crystal, space group, system, method, formation enthalpy [eV per atom]
Tl2CoI4, P21, -, r²SCAN+U, -0.6
NiKF4, "P-62m, No. 189", -, r²SCAN+U, -2.3
Ir5Sc2SiB2, "P4/mbm, No. 127", -, DFT (PBE), -0.9
Pb3I5Br, "P-1, No. 2", -, DFT (PBE), -0.7
CsTi2Cl9, R3m, no spin, DFT (PBE), -1.7
Ni2Sc3Si3, "Cmcm, No. 63", -, DFT (r2SCAN), -0.9
Sr3P2S8, R-3m, -, r²SCAN+rVV10, -1.4
CrCoS2, "R3m, No. 160", -, r²SCAN+rVV10, -0.7
Sr2InCl3F2, I4/mmm, -, DFT (r2SCAN), -2.9
LaPt4Sn12, Im-3, -, DFT (r2SCAN), -0.5
Y3Co2Ge3, Cmcm, -, DFT (r2SCAN), -0.7
Zn2SrN2, "I41/amd, No. 141", -, r²SCANh, -0.4
Li3Mg, Fm-3m, -, DFT (PBE), 0.0
In2KBr3, "Cmcm, No. 63", -, r²SCAN+rVV10, -1.1
Ni4Co3Y12, "R3, No. 146", -, DFT (r2SCAN), -0.1
LiHCO3, "Cc, No. 9", -, hybrid DFT (HSE06), -1.6